At the the Bethe-Salpeter equation (on r2SCAN's bands) level, monoclinic KCoTiO4 in P21/m, no. 11 shows a binding energy of the lowest singlet exciton by the Bethe-Salpeter equation of 1.332 eV, a height of the first bright exciton above the lowest singlet of 811 meV, a separation of the lowest singlet from the first that isn't dark of 811 meV, a total oscillator strength of the first bright exciton of 0.31 per nm³, a best-polarised oscillator strength of the first bright exciton of 0.9 per nm³ and a height of the lowest singlet exciton above the lowest triplet of 635.3 meV. At the the Bethe-Salpeter equation (on r2SCAN's bands) level, monoclinic AsOBr in P21/c, no. 14 shows a binding energy of the lowest singlet exciton by the Bethe-Salpeter equation of 0.416 eV and a height of the first bright exciton above the lowest singlet of 0.000 meV. At the the Bethe-Salpeter equation (on r2SCAN's bands) level, tetragonal Cs3NiH4F in P4/mmm, no. 123 shows a binding energy of the lowest singlet exciton by the Bethe-Salpeter equation of 0.724 eV, a height of the first bright exciton above the lowest singlet of 0.000 meV, a total oscillator strength of the first bright exciton of 0.46 per nm³, a best-polarised oscillator strength of the first bright exciton of 1.4 per nm³ and a height of the lowest singlet exciton above the lowest triplet of 521.9 meV. At the the Bethe-Salpeter equation (on r2SCAN's bands) level, rhombohedral potassium metaphosphate (KPO3) in R3m, no. 160 (gap: G0W0) shows a binding energy of the lowest singlet exciton by the Bethe-Salpeter equation of 2.640 eV, a height of the first bright exciton above the lowest singlet of 1733 meV, a total oscillator strength of the first bright exciton of 1.05 per nm³, a best-polarised oscillator strength of the first bright exciton of 1.6 per nm³ and a height of the lowest singlet exciton above the lowest triplet of 337.7 meV. According to the Bethe-Salpeter equation (on r2SCAN's bands), monoclinic metaboric acid (HBO2) in P21, no. 4 (gap: G0W0) has a binding energy of the lowest singlet exciton by the Bethe-Salpeter equation of 0.907 eV, a height of the first bright exciton above the lowest singlet of 0.000 meV, a separation of the lowest singlet from the first that isn't dark of 0.000 meV, a total oscillator strength of the first bright exciton of 0.58 per nm³, a best-polarised oscillator strength of the first bright exciton of 1.7 per nm³ and a height of the lowest singlet exciton above the lowest triplet of 139.9 meV. At the the Bethe-Salpeter equation (on r2SCAN's bands) level, hexagonal InGe2Cl6F in P-6m2, no. 187 shows a binding energy of the lowest singlet exciton by the Bethe-Salpeter equation of 0.588 eV, a height of the first bright exciton above the lowest singlet of 162 meV, a total oscillator strength of the first bright exciton of 0.27 per nm³, a best-polarised oscillator strength of the first bright exciton of 0.4 per nm³ and a height of the lowest singlet exciton above the lowest triplet of 260.1 meV. According to the Bethe-Salpeter equation (on r2SCAN's bands), PbSnOF2 in C2/m has a binding energy of the lowest singlet exciton by the Bethe-Salpeter equation of 0.335 eV and a height of the lowest singlet exciton above the lowest triplet of 450.9 meV. According to the Bethe-Salpeter equation (on r2SCAN's bands), rhombohedral Rb2HfSe3 in R-3, no. 148 (gap: G0W0) has a binding energy of the lowest singlet exciton by the Bethe-Salpeter equation of 0.407 eV, a separation of the first bright exciton from the lowest singlet of 0.000 meV, a separation of the lowest singlet from the first that isn't dark of 0.000 meV, a total oscillator strength of the first bright exciton of 1.01 per nm³ and a best-polarised oscillator strength of the first bright exciton of 1.5 per nm³. At the the Bethe-Salpeter equation (on r2SCAN's bands) level, tetragonal cesium hydrosulfide (CsHS) in P4/nmm, no. 129 shows a binding energy of the lowest singlet exciton by the Bethe-Salpeter equation of 0.840 eV, a height of the first bright exciton above the lowest singlet of 660 meV and a height of the lowest singlet exciton above the lowest triplet of 487.6 meV. According to the Bethe-Salpeter equation (on r2SCAN's bands), HgMoO4 in C2/c has a binding energy of the lowest singlet exciton by the Bethe-Salpeter equation of 0.521 eV, a height of the first bright exciton above the lowest singlet of 162 meV, a total oscillator strength of the first bright exciton of 0.33 per nm³, a best-polarised oscillator strength of the first bright exciton of 1.0 per nm³ and a height of the lowest singlet exciton above the lowest triplet of 248.0 meV. At the the Bethe-Salpeter equation (on r2SCAN's bands) level, orthorhombic RbAuS in Cmcm, no. 63 shows a binding energy of the lowest singlet exciton by the Bethe-Salpeter equation of 0.490 eV, a height of the first bright exciton above the lowest singlet of 350 meV and a height of the lowest singlet exciton above the lowest triplet of 26.0 meV. According to the Bethe-Salpeter equation (on r2SCAN's bands), langbeinite-type Rb2Mg2Cr3O12 has a binding energy of the lowest singlet exciton by the Bethe-Salpeter equation of 2.614 eV and a separation of the lowest singlet from the first that isn't dark of 195 meV. At the the Bethe-Salpeter equation (on r2SCAN's bands) level, AgOCN in P21/m shows a binding energy of the lowest singlet exciton by the Bethe-Salpeter equation of 0.821 eV, a height of the first bright exciton above the lowest singlet of 372 meV, a separation of the lowest singlet from the first that isn't dark of 372 meV and a height of the lowest singlet exciton above the lowest triplet of 387.9 meV. According to the Bethe-Salpeter equation (on r2SCAN's bands), orthorhombic SrMgH2F2 in Cmc21, no. 36 has a binding energy of the lowest singlet exciton by the Bethe-Salpeter equation of 0.876 eV, a height of the first bright exciton above the lowest singlet of 770 meV, a separation of the lowest singlet from the first that isn't dark of 0.000 meV and a height of the lowest singlet exciton above the lowest triplet of 276.0 meV. At the the Bethe-Salpeter equation (on r2SCAN's bands) level, tetragonal Li2ZnO2 in P42/nmc, no. 137 shows a binding energy of the lowest singlet exciton by the Bethe-Salpeter equation of 0.496 eV, a height of the first bright exciton above the lowest singlet of 0.000 meV, a total oscillator strength of the first bright exciton of 2.47 per nm³, a best-polarised oscillator strength of the first bright exciton of 3.7 per nm³ and a height of the lowest singlet exciton above the lowest triplet of 104.8 meV. According to the Bethe-Salpeter equation (on r2SCAN's bands), rhombohedral calcium bromide (CaBr2) in R-3m, no. 166 has a binding energy of the lowest singlet exciton by the Bethe-Salpeter equation of 1.094 eV, a height of the first bright exciton above the lowest singlet of 0.000 meV and a total oscillator strength of the first bright exciton of 1.14 per nm³.